At the r²SCAN level, AgCuPdSn intermetallic in Pm, #6 (biaxially strained by -1.2% in the (100) plane) shows a maximum first-shell Cu–neighbour separation r_max of 3.092 angstrom and a perpendicular strain ε⊥ along the (100) normal of 1.554 %.

At the GGA-PBE level, Cu5CoSn2 intermetallic in Pmm2, #25 (pressurized to 5 GPa) shows a maximum first-shell Cu–neighbour separation r_max of 2.965 angstrom and a ΔV/V0 of -3.765 %.